formula; space group; theory; result
Mo2Pt3Au3 intermetallic; P4mm; PET-MAD-S 1.6 (machine-learned potential); "Voigt–Reuss–Hill shear modulus 26.25 GPa; E_VRH 75.36 GPa; elastic stiffness constant C11 235.9 GPa; elastic stiffness constant C12 194.1 GPa; elastic stiffness constant C13 168.7 GPa; elastic stiffness constant C33 220.9 GPa"
SnSiGeO6; P1; rigid-ion Morse (force field); "Voigt–Reuss–Hill shear modulus 13.01 GPa; E_VRH 29.34 GPa; frequency of the highest optical mode at Γ in the computed cell 1004 cm⁻¹; formation energy referenced to the C2 phases of SnGe2O6 and SnSi2O6 4.654 meV/atom; Poisson's ratio (Hill) 0.128; polycrystalline longitudinal sound velocity 2.914 km s⁻¹"
Ru3Ga intermetallic; P6_3/mmc; SevenNet-l3i5 (machine-learned potential); "Voigt–Reuss–Hill shear modulus 10.80 GPa; E_VRH 31.94 GPa; elastic stiffness constant C11 267.8 GPa; elastic stiffness constant C12 258.9 GPa; elastic stiffness constant C13 224.3 GPa; elastic stiffness constant C33 342.1 GPa"
ordered Mg0.75Zn0.25F2; Immm; SevenNet-l3i5+D3(BJ) (machine-learned potential); "Voigt–Reuss–Hill shear modulus 46.19 GPa; E_VRH 119.4 GPa; frequency of the highest optical mode at Γ in the computed cell 509.9 cm⁻¹; formation energy referenced to the P42/mnm phases of MgF2 and ZnF2 2.267 meV/atom; Poisson's ratio (Hill) 0.292; polycrystalline longitudinal sound velocity 6.650 km s⁻¹"
CdTiPAs; R3m; DFT-PBEsol; "Voigt–Reuss–Hill shear modulus 9.26 GPa; E_VRH 26.46 GPa; elastic stiffness constant C11 91.63 GPa; elastic stiffness constant C12 69.43 GPa"
molybdenum tungsten oxide (Mo2WO9); Cmmm; DFT-PBE; "Voigt–Reuss–Hill shear modulus 105.7 GPa; E_VRH 261.7 GPa; frequency of the highest optical mode at Γ in the computed cell 903.3 cm⁻¹; Poisson's ratio (Hill) 0.238; polycrystalline longitudinal sound velocity 8.067 km s⁻¹; transverse acoustic velocity vT in polycrystalline form 4.733 km s⁻¹"
PbSnSSe; R3m; DFT-PBE; "Voigt–Reuss–Hill shear modulus 14.86 GPa; E_VRH 39.44 GPa; elastic stiffness constant C11 76.31 GPa; elastic stiffness constant C12 26.76 GPa; elastic stiffness constant C13 25.41 GPa; elastic stiffness constant C33 45.01 GPa"
ordered Hf1.5Ti0.5MoN3; P-62m; PET-MAD-S 1.6 (machine-learned potential); "Voigt–Reuss–Hill shear modulus 183.5 GPa; E_VRH 444.1 GPa; frequency of the highest optical mode at Γ in the computed cell 704.8 cm⁻¹; formation energy referenced to the P-6m2 phases of HfTiN2 and HfMoN2 -57.78 meV/atom; Poisson's ratio (Hill) 0.210; polycrystalline longitudinal sound velocity 6.651 km s⁻¹"